| Formula | Space group | Theory | r2SCAN resistivity of a square wire of width 8 nm at 300 K [uOhm cm] |
|---|---|---|---|
| CaHo3Ni4B16 | I4mm | DFT (r2SCAN) | 73.0 |
| K5CdP | P-6m2 | DFT (r2SCAN) | 23.3 |
| HfTiTcB2 | Pmc21 | DFT (r2SCAN) | 18.0 |
| Nb3Os | P4/mmm | DFT (r2SCAN) | 18.4 |
| cubic rhenium trioxide | Pm-3m | DFT (r2SCAN) | 12.8 |
| CaRu2P2 | I4/mmm | DFT (r2SCAN) | 33.3 |
| Hf3CdB4 | P-6m2 | DFT (r2SCAN) | 19.2 |
| NaSn5 | Pmmm | DFT (r2SCAN) | 15.2 |